Calculated properties

Calculations on an O atom (bonded to 3 Zn; to 1 Ga and 3 Zn without the defect; 1.56 Å from the defect) at interstitial H (charge +1; as a hydroxyl; nearest metals Zn at 2.4 Å, Zn at 2.5 Å, Zn at 2.5 Å, Zn at 2.6 Å and Zn at 2.8 Å) in amorphous gallium zinc oxide with an atomic Ga:Zn ratio of 1:5 with LAK on r2SCAN geometries (remark: such values missed their lab check; a learned potential made the glass; includes a lasting rearrangement of the glass) yield a ¹⁷O quadrupolar coupling constant C_Q of 3.31 MHz.